| crystal | case | theory | remark | result |
|---|---|---|---|---|
| gaseous ZrBr | name: zirconium monobromide | ωB97M-V//ωB97X-D3(BJ) | a ground state's spin is unsure | Zr 4d weight in the hole orbital created by vertical ionization 91 %; hole-orbital weight outside the occupied free-atom shells (vertical ionization) 6 %; root-mean-square radius of the orbital emptied on vertical ionisation 1.4 angstrom |
| gaseous Zr(OH)2 | name: dihydroxozirconium | ωB97M-V//ωB97X-D3(BJ) | a ground state's spin is unsure; not a one-electron transition, so may not be a spectrum's first strong band | Zr 4d weight in the hole orbital created by vertical ionization 90 %; hole-orbital weight outside the occupied free-atom shells (vertical ionization) 7 %; root-mean-square radius of the orbital emptied on vertical ionisation 1.4 angstrom |
| gaseous ZrH2F | name: fluorodihydridozirconium | ωB97M-V//ωB97X-D3(BJ) | - | Zr 4d weight in the hole orbital created by vertical ionization 68 %; Zr 5s weight in the hole orbital created by vertical ionization 26 %; hole-orbital weight outside the occupied free-atom shells (vertical ionization) 6 %; root-mean-square radius of the orbital emptied on vertical ionisation 1.5 angstrom |